Simulation summary

[harmonic transition-state theory on optB88-vdW//rev-vdW-DF2] CHNH* dissociation to HCN* + H* at the (111) surface of iridium (remark: the same calculation in rev-vdW-DF2 missed its lab check on barriers): log10(k_f/s⁻¹) at 200 °C = -0.3, log10(k_f/s⁻¹) at 300 °C = 2.0, log10(k_f/s⁻¹) at 400 °C = 3.7, log₁₀(k_−1/s⁻¹), reverse step, per site with θ = 1 for each reacting adsorbate, T = 300 °C = 5.3
[PBE0-D3(BJ)//ωB97X-D3(BJ)] gas-phase dissociation AlH2(OEt) → AlH(OEt) + H (remark: not checked against measurements): energy required to break the bond at T = 0 K = 3.37 eV
[r2SCAN+rVV10] one Fe atom on a free-standing 1H-MoS₂ sheet with an isolated Mo vacancy, adatom at its binding site: atoms-in-molecules (AIM) charge on Fe = 0.94 e, local magnetic moment on the Fe atom from Hirshfeld partitioning = 2.24 μ_B, net spin magnetization = 2 μ_B, shortest iron–sulfur distance = 2.28 angstrom, shortest iron–molybdenum distance = 3.01 angstrom
[r2SCAN + Boltzmann transport with a constant relaxation time] Ca₅Pt₃ (I4/mcm, tetragonal), geometry optimized at the r²SCAN level (remark: this method missed its lab check on Hall coefficients for a constant mean free path): ordinary Hall coefficient R_0 at 295 K in a weak field parallel to a (negative for electron-like carriers) = 2.81 ×10⁻¹⁰ m³/C, low-field ordinary Hall coefficient R_H at 295 K for B ∥ c = 2.49 ×10⁻¹⁰ m³/C, ordinary R_H at 295 K (low-field limit, directional average, negative if electron-like) = 2.70 ×10⁻¹⁰ m³/C
[CCSD(T)//ωB97X-D3(BJ)] gas-phase ion-pair formation e⁻ + SiMe2(nPr) → SiMe(nPr)⁺ + CH3⁻ + e⁻ (remark: not checked against measurements): thermochemical threshold E_th(0 K) = 10.16 eV
[RPBE//rev-vdW-DF2] CH₃CH(CH₃)N(ads) on Cu(111) (remark: the same calculation in rev-vdW-DF2 missed its lab check): E_f [CH₄(g)/NH₃(g)/H₂(g) reference] = 3.78 eV
[rev-vdW-DF2] layer of CO adsorbed on the silicon-terminated (210) face of TiSi (indexed with b < c < a), surface cell area 0.97 nm² (remark: not checked against measurements): E_ads per adsorbate at 10.3 nm⁻² (average, negative = bound) = -1.16 eV, E_ads per adsorbate at 13.3 nm⁻² (average, negative = bound) = -0.91 eV
[PBE0-D3(BJ) on a saddle from the learned potential OrbMol-v2] bimolecular oxidative-addition reaction between PtCl₂(CO)₂(g) and CH₃CH₂I(g) producing Pt(C₂H₅)Cl₂I(CO)₂(g) (remark: not checked against measurements; DFT didn't confirm this saddle; backside and radical paths weren't searched): singlet transition-state energy without ZPE relative to the free reactants = 206.1 kJ mol⁻¹
[HISS] V_O near the a-HfO₂/a-InGaZnO₄ interface, 6.7 Å into the amorphous InGaZnO4 from interface 2, total charge +2, reaction: H in the O vacancy + H on a nearby anion → the vacancy + H2 (remark: one path at one site in one model; not checked against measurements): reverse reaction barrier = 0.06 eV
[PBE0-D3(BJ)//ωB97X-D3(BJ)] gas-phase dissociative ionization e⁻ + HfCp2H → HfCp2 + H⁺ + 2 e⁻ (remark: not checked against measurements; a ground state's spin is unsure): thermochemical threshold E_th(0 K) = 16.86 eV
[DFT (r2SCAN)] S substituting for Si at the coincidence interface of Si-terminated CoSi2(111) with β-Si3N4(0001), most stable site, one solute atom per 0.49 nm², matched at 4:1 surface cells, rotated by 0°, Si3N4 strained by -1.2% and -1.2% (remark: an idealized interface, with no sites tried inside the Si3N4): shortest S–Co interatomic distance involving the solute = 2.23 angstrom, shortest S–Si interatomic distance involving the solute = 2.78 angstrom, Bader charge of the sulfur solute = -0.66 e, Voronoi volume V_V of solute S = 14.2 Å3
[rev-vdW-DF2] splitting of Al(CH₃)ClF* into AlClF* + CH₃* on the mixed aluminum/rhodium-terminated RhAl(110) surface (remark: this method missed its lab check): barrier height from the adsorbed reactant to the transition state = 0.28 eV, saddle-point energy with respect to the gaseous reactant = -1.62 eV
[r2SCAN+rVV10] a-SiO₂ (4.1 OH/nm²), reaction O-H* + HfCp2Me2 → O-Hf(C5H5)2Me* + CH4 (HfCp2Me2 = bis(cyclopentadienyl)dimethylhafnium) at a full inhibitor layer of acetic acid (bound by AcOH + OH* → C2H3O2* + H2O; 3.4 per nm²), less one molecule per cell,, 1.45 nm² supercell (remark: one patch of a glass that a learned potential made; the slab has a lower form): Bader atomic charge of the O atom taking part in the reaction, at the transition state = -1.54 e, Bader atomic charge of the H atom taking part in the reaction, at the transition state = 0.44 e, Bader atomic charge of the Hf atom taking part in the reaction, at the transition state = 2.21 e, Bader atomic charge of the C atom taking part in the reaction, at the transition state = -0.50 e
[HSE06-D3(BJ)//r2SCAN+rVV10] hydroxylated (0001) surface of α-Al₂O₃ with a bridging OH density of 15.3 nm⁻², reaction O-H* + O-BCl2* → (O)2BCl* + HCl (later ligand exchange; following O-H* + BCl3 → O-BCl2* + HCl; the grafted B is bonded to one O of the surface), 1.37 nm² surface cell (remark: not checked against measurements): reaction energy including product desorption = 0.20 eV, energy of reaction to the adsorbed products (desorption not included) = -0.44 eV, desorption energy E_des (gaseous product) = 0.63 eV
[r2SCAN+rVV10] (0001) surface of GaN, hydrogen-terminated away from the reaction site, reaction GaCl(g) + NH2* → NH(GaHCl)* (insertion in a surface bond) at a surface Ga atom, three-quarters of the surface atoms H-terminated, an adjacent Ga among them, A = 1.05 nm² per cell (remark: not checked against measurements; the surface rearranged as it relaxed): surface reaction barrier from the adsorbed reactant, E_act = 2.95 eV, apparent barrier referenced to separated reactants = 0.76 eV, activation energy of the reverse reaction = 1.78 eV
[r2SCAN+rVV10] antipolar orthorhombic Pbca ZrO₂ with cation fractions of 6.25% yttrium and 6.25% niobium, epitaxially strained to the (001) plane of the polar phase at -2% biaxial strain, in its own lowest-energy orientation, single Zr₂₈Y₂Nb₂O₆₄ SQS: ECN of Y = 6.8, mean Y bond length = 2.267 angstrom, ECN of Zr = 6.8, mean Zr bond length = 2.149 angstrom, ECN of Nb = 6.6, mean Nb bond length = 2.052 angstrom
[HISS] oxygen-vacancy–sulfur complex near the interface of an amorphous Al₂O₃ film on amorphous InGa₃Zn₂O₈, 0.7 Å deep in a-Al₂O₃, measured from interface 1 (remark: one site in one model; includes a wider rearrangement of the stack; not checked against measurements): energy required to remove the S atom to a free neutral atom at fixed defect charge +1 = 3.14 eV
[r2SCAN+rVV10] Pca2_1 ZrO₂ (101) slab in vacuum (8 cation layers), top and bottom surfaces each with 1 adsorbed NH₃ per 37 Å² cell, polar direction c (remark: not checked against measurements; it may have no barrier to the lower form; only metastable): avg. bond length (cation layer no. 7 from the +P surface) = 2.129 angstrom, avg. bond length (cation layer no. 8 from the +P surface) = 2.102 angstrom
[DFT (LDA)] calcium-doped Hf₀.₅Zr₀.₅O₂, monoclinic P21/c polymorph, 3.12% cation-site substitution, 1.56% of O sites vacant as compensation, epitaxially strained to the (001) plane of the polar phase at 0% biaxial strain, in its own lowest-energy orientation, single Zr₁₆Hf₁₅CaO₆₃ SQS (remark: not checked against measurements): shortest pseudocubic lattice parameter = 5.001 angstrom, intermediate edge length of the pseudocubic cell = 5.199 angstrom, maximum pseudocubic lattice parameter = 5.237 angstrom
[hybrid DFT (HSE06)] zinc blende gallium arsenide (F-43m, cubic), Pt on the Ga site (remark: spin-orbit coupling matters here, and is left out; less sure for a partly filled d or f shell; a charge may not be stable): trap level E_t − E_v (-1/-2) = 1.17 eV, trap depth E_c − E_t (-1/-2) = 0.18 eV
[r2SCAN+rVV10] vacuum-separated HfO₂ (-101) slab containing 8 cation layers and constructed from the monoclinic structure (space group P21/c), each surface carrying 3 added H₂O per 35 Å² (remark: the same calculation in HSE06 missed its lab check; sensitive to the arrangement of H; the k-mesh can miss a band edge): E_vac − E_VBM(bulk) on the side with the higher vacuum level = 6.38 eV, bulk-referenced IP of the surface with the lower vacuum energy = 6.32 eV
[ωB97M-V//PBE0-D3(BJ)] gas-phase reaction CH2C(NH2)NH2 → CH2C(NH)NH2 + H: ΔH_298K of reaction = 361.5 kJ mol⁻¹
[DFT (PBEsol)] pseudomorphic Ir on bare ZrN(100) (remark: the same calculation in r2SCAN+rVV10 missed its lab check on wetting; a stack has a lower form in a 2×2 cell): layer 2 addition energy per atom, relative to the equilibrium bulk metal = 0.51 eV, layer 3 addition energy per atom, relative to the equilibrium bulk metal = -0.10 eV
[PBEsol (partly with r2SCAN force constants) + T-matrix and Boltzmann transport] wurtzite zinc oxide (P6₃mc, hexagonal), Y on the Zn site, +1 charge state, 1 × 10²⁰ defects per cm³, excluding phonon scattering by free carriers (remark: the same calculation in r2SCAN missed its lab check on dopants that give free carriers; the defect's scattering is probably a little low): mode-averaged phonon-defect scattering rate at ν = 1.5 THz = 57 ns⁻¹, mode-averaged phonon-defect scattering rate at ν = 2 THz = 44 ns⁻¹, mode-averaged phonon-defect scattering rate at ν = 3 THz = 37 ns⁻¹, mode-averaged phonon-defect scattering rate at ν = 4 THz = 16 ns⁻¹
[HSE06 on r2SCAN+rVV10 geometries] yttrium-doped tetragonal ZrO₂ (space group P42/nmc) with Y on 6.25% of its cation sites and compensating vacancies on 1.56% of its O sites, epitaxially strained to the (111) plane of the polar phase at +1% biaxial strain, in its own lowest-energy orientation, single Zr₃₀Y₂O₆₃ SQS (remark: the same calculation in r2SCAN+rVV10 missed its lab check): ΔE relative to the polar Pca2_1 film = 4.7 meV per formula unit
[r2SCAN+rVV10] TiO₂ rutile with mixed substitutional and interstitial Be doping (1 Ti-site Be and 1 Be_i per 8 f.u.), lowest-energy configuration found, zero stress, space group P1 (remark: not checked against measurements; the rutile cell is partly reconstructed): ECoN(Be) = 3.8, maximum displacement of oxygen atoms from their ideal sites = 0.31 angstrom
[scalar-relativistic r2SCAN] single gas-phase pair of neutral Lu and Tl atoms, minimum-energy electronic state among those found: highest occupied one-electron energy level at an internuclear separation of 0.45 Å = -3.66 eV, highest occupied one-electron energy level at an internuclear separation of 0.5 Å = -3.61 eV, highest occupied one-electron energy level at an internuclear separation of 0.6 Å = -3.48 eV, highest occupied one-electron energy level at an internuclear separation of 0.7 Å = -4.47 eV, highest occupied one-electron energy level at an internuclear separation of 0.8 Å = -4.15 eV, highest occupied one-electron energy level at an internuclear separation of 0.9 Å = -4.09 eV
[DFT (r2SCAN)] TiAl (P4/mmm), N migration by the interstitial mechanism, at the highest saddle for diffusion in three dimensions, N next to 2 Al and 2 Ti (remark: run without spin, though r2SCAN would give the crystal moments): lower N vibrational frequency ħω normal to the jump path in a rigid host lattice = 59 meV, higher vibrational energy ħω of N perpendicular to the migration path (host atoms fixed) = 80 meV
[rev-vdW-DF2] the reaction 3 Ir(acac)(CO)2(g) + SiHCl3(g) + H2(g) → Ir3Si(s) + 3 CH3C(O)CHCCH2(g) + 3/2 CO2(g) + 9/2 CO(g) + 3 HCl(g) + 3/2 H2O(g), acac: acetylacetonate (remark: this method missed its lab check, putting depositions too far uphill): ΔE_elec of reaction = 8.75 eV, reaction free energy at 200 °C with each gas at 1 bar = 1.75 eV, reaction free energy at 300 °C with each gas at 1 bar = 0.43 eV, reaction free energy at 400 °C with each gas at 1 bar = -0.88 eV
[r2SCAN on HSE06 geometries] rutile germanium dioxide, N on the O site, q = +2, S = 1/2, approximately C1 symmetry (remark: this charge is never the stable one): summed spin population Σρ(Ge) = 0.00 electrons, summed spin population Σρ(N) = 0.76 electrons, summed spin population Σρ(O) = 0.23 electrons
[DFT (PBEsol)] polar orthorhombic (space group No. 29) ZrO₂ with Ca on 3.12% of cation sites, compensating V_O on 1.56% and uncompensated V_O on 1.56% of O sites, stress-free, Zr₃₁CaO₆₂ SQS supercell, one configuration (remark: not checked against measurements): average clamped static dielectric constant = 26.9, one third of the trace of the optical dielectric tensor = 5.67, static relative permittivity ε_r along the long axis a at constant strain = 22.7, clamped static relative permittivity along b = 28.4, static dielectric constant along the polar c axis at fixed strain = 29.6
[rev-vdW-DF2] the reaction Ru(acac)* + O* → Ru(CH3C(O)CHC(CH2)O)* + OH* on Ru(0001), acac: acetylacetonate (remark: this method missed its lab check): activation energy relative to the separately adsorbed reactants = 1.34 eV